r2SCAN+rVV10 predicts that monoclinic Cs₂Bi₂NpS₆ (C2/m, no. 12) has a DOS effective mass m_d* of the conduction band of 13 m₀, an effective conduction band density of states (300 K) of 1.2e+21 per cm³, a splitting between the lowest CB and the next like-spin CB of 0.00 eV, a hole eff. mass of 17 m₀, an effective hole mass for density of states calculations of 9.9 m₀ and an effective density of states at the valence band edge at 300 K of 7.8e+20 per cm³. r2SCAN+U predicts that CuNi9O10 (P-1) has a DOS effective mass m_d* of the conduction band of 4.0 m₀, an effective conduction band density of states (300 K) of 2e+20 per cm³, a splitting between the lowest CB and the next like-spin CB of 1.83 eV, a ΔE from CBM to opposite-spin CBM of 1.75 eV, a hole eff. mass of 8.5 m₀ and an effective hole mass for density of states calculations of 8.1 m₀. r2SCAN+rVV10 gives monoclinic Rb₂CdThSe₄ (P2/m, no. 10) a DOS effective mass m_d* of the conduction band of 0.44 m₀, an effective conduction band density of states (300 K) of 7.4e+18 per cm³, an energy separation between the two lowest conduction bands of 0.10 eV, a hole eff. mass of 0.91 m₀, an effective hole mass for density of states calculations of 1.4 m₀ and an effective density of states at the valence band edge at 300 K of 4.2e+19 per cm³. r2SCAN predicts that rhombohedral BiScO₃ (R3m, no. 160) has a DOS effective mass m_d* of the conduction band of 1.1 m₀, an effective conduction band density of states (300 K) of 2.7e+19 per cm³, an energy separation between the two lowest conduction bands of 1.84 eV, a hole eff. mass of 1.7 m₀, an effective hole mass for density of states calculations of 1.8 m₀ and an effective density of states at the valence band edge at 300 K of 6e+19 per cm³. r2SCAN+rVV10 predicts that rhombohedral NaTlB₂Br₈ (R-3, no. 148) has a DOS effective mass m_d* of the conduction band of 2.2 m₀, an effective conduction band density of states (300 K) of 8.3e+19 per cm³, an energy separation between the two lowest conduction bands of 0.22 eV, a hole eff. mass of 6.0 m₀, an effective hole mass for density of states calculations of 12 m₀ and an effective density of states at the valence band edge at 300 K of 1.1e+21 per cm³. r2SCAN predicts that tetragonal Si₂BP (I-42d, no. 122) has a DOS effective mass m_d* of the conduction band of 0.63 m₀, an effective conduction band density of states (300 K) of 1.3e+19 per cm³, an energy separation between the two lowest conduction bands of 0.00 eV, a hole eff. mass of 0.34 m₀, an effective hole mass for density of states calculations of 0.95 m₀ and an effective density of states at the valence band edge at 300 K of 2.3e+19 per cm³. r2SCAN+rVV10 gives Rb3Ta2NCl10 (I4/mmm) a DOS effective mass m_d* of the conduction band of 2.5 m₀, an effective conduction band density of states (300 K) of 1e+20 per cm³, an energy separation between the two lowest conduction bands of 0.01 eV, a hole eff. mass of 3.3 m₀, an effective hole mass for density of states calculations of 9.4 m₀ and an effective density of states at the valence band edge at 300 K of 7.2e+20 per cm³. r2SCAN+rVV10 predicts that rhombohedral Rb₄Y₃USe₈ (R-3m, no. 166) has a DOS effective mass m_d* of the conduction band of 0.74 m₀, an effective conduction band density of states (300 K) of 1.6e+19 per cm³, a splitting between the lowest CB and the next like-spin CB of 0.00 eV, a ΔE from CBM to opposite-spin CBM of 0.12 eV, a hole eff. mass of 1.7 m₀ and an effective hole mass for density of states calculations of 2.2 m₀. r2SCAN gives AcSbF8 (P21/m) a DOS effective mass m_d* of the conduction band of 0.94 m₀, an effective conduction band density of states (300 K) of 2.3e+19 per cm³, an energy separation between the two lowest conduction bands of 0.64 eV, a hole eff. mass of 28 m₀, an effective hole mass for density of states calculations of 33 m₀ and an effective density of states at the valence band edge at 300 K of 4.7e+21 per cm³. r2SCAN+rVV10 predicts that KNaWS4 (P21/m) has a DOS effective mass m_d* of the conduction band of 1.1 m₀, an effective conduction band density of states (300 K) of 2.9e+19 per cm³, an energy separation between the two lowest conduction bands of 0.44 eV, a hole eff. mass of 1.5 m₀, an effective hole mass for density of states calculations of 4.1 m₀ and an effective density of states at the valence band edge at 300 K of 2.1e+20 per cm³. r2SCAN+rVV10 gives monoclinic HgB₂F₆ (C2/c, no. 15) a DOS effective mass m_d* of the conduction band of 1.5 m₀, an effective conduction band density of states (300 K) of 4.4e+19 per cm³, an energy separation between the two lowest conduction bands of 1.06 eV, a hole eff. mass of 8.4 m₀, an effective hole mass for density of states calculations of 7.2 m₀ and an effective density of states at the valence band edge at 300 K of 4.9e+20 per cm³. r2SCAN+U predicts that triclinic CuCo₂(PO₄)₂ (P-1, no. 2) has a DOS effective mass m_d* of the conduction band of 12 m₀, an effective conduction band density of states (300 K) of 9.8e+20 per cm³, a splitting between the lowest CB and the next like-spin CB of 2.00 eV, a hole eff. mass of 3.4 m₀, an effective hole mass for density of states calculations of 4.0 m₀ and an effective density of states at the valence band edge at 300 K of 2e+20 per cm³.